First-principles data

- ZrSiC2 [P6_3mc]: PBE mh* (harmonic average over directions) 0.755 m0
- calcite-type MnCO3, -0.5% biaxial strain in the (10-10) plane: LDA+U (remark: doubtful) mh* (harmonic average over directions) 2.144 m0
- GaAlWO6 [P-42_1m]: revPBE mh* (harmonic average over directions) 1.790 m0
- Pb2SnTiO6 [Fm-3m]: PBEsol+U mh* (harmonic average over directions) 0.531 m0